Computed values

Li4BaAs2 (space group R-3m) | SevenNet-l3i5 (machine-learned potential) | lowest optical phonon at the zone centre (negative if imaginary) 71.37 cm⁻¹
Hf2AlN (space group R-3m) | SevenNet-0 (machine-learned potential) | lowest optical phonon at the zone centre (negative if imaginary) 93.97 cm⁻¹
Br2Cl4PdTl2 (space group I4/mmm) | PET-MAD-S 1.6 (machine-learned potential) | lowest optical phonon at the zone centre (negative if imaginary) 27.22 cm⁻¹
MgPbSnS3 (space group P3m1) | PBEsol | lowest optical phonon at the zone centre (negative if imaginary) 55.59 cm⁻¹
Mo6W (space group I4/mmm) | PET-MAD-S 1.6 (machine-learned potential) | lowest optical phonon at the zone centre (negative if imaginary) 80.55 cm⁻¹
AsBaHMg (space group P4/nmm) | BEEF-vdW | lowest optical phonon at the zone centre (negative if imaginary) 64.61 cm⁻¹
Ga3Al2SbN3As3 (space group P31m) | PBEsol | lowest optical phonon at the zone centre (negative if imaginary) 23.23 cm⁻¹
Ag2Br6Cr (space group R-3) | optB88-vdW | lowest optical phonon at the zone centre (negative if imaginary) 34.87 cm⁻¹
NTaW (space group P3m1) | PBEsol | lowest optical phonon at the zone centre (negative if imaginary) 82.02 cm⁻¹
Cr2GaN (space group R3m) | PET-OMat-S (machine-learned potential) | lowest optical phonon at the zone centre (negative if imaginary) 122.6 cm⁻¹
C4Hf2NbV (space group C2/m) | PBEsol | lowest optical phonon at the zone centre (negative if imaginary) 151.5 cm⁻¹
Ti4Zr (space group I4/m) | PBEsol | lowest optical phonon at the zone centre (negative if imaginary) 123.6 cm⁻¹
F8Ni2Pt (space group C2/m) | MACE-MPA-0 (machine-learned potential) (remark: not the ground state) | lowest optical phonon at the zone centre (negative if imaginary) 70.72 cm⁻¹
La2AgGa10 (space group C2/m) | PET-OMAD-S (machine-learned potential) (remark: doubtful: this method may have relaxed the cell to another structure than the given one) | lowest optical phonon at the zone centre (negative if imaginary) -46.91 cm⁻¹
AlPt2Y (space group R-3m) | PBEsol | lowest optical phonon at the zone centre (negative if imaginary) 111.1 cm⁻¹
HgZnSeTe (space group Pmn21) | LDA | lowest optical phonon at the zone centre (negative if imaginary) 19.80 cm⁻¹